1. amorphous SiO₂ film surface with an areal OH density of 4.1/nm², (2,4-dimethylpentadienyl)(ethylcyclopentadienyl)ruthenium adsorbed on a full inhibitor layer of butylphosphonic acid (bound by BuPO3H2 + OH* → PC4H10O3* + H2O; 3.4 per nm²), 1.45 nm² supercell: ωB97M-V//r2SCAN+rVV10 (remark: not checked against measurements; one patch of a glass that a learned potential made; the slab has a lower form) adsorption energy of the intact molecule, negative when bound -0.98 eV